Q: What does PBE give for trigonal HfMoN₄W₂ [P3̄m1, #164] ((112̄0)-plane biaxial strain: +2.4%, cell clamped out of plane)?
A: The density of states within about 0.2 eV of the Fermi level is 0.383 states/eV per atom.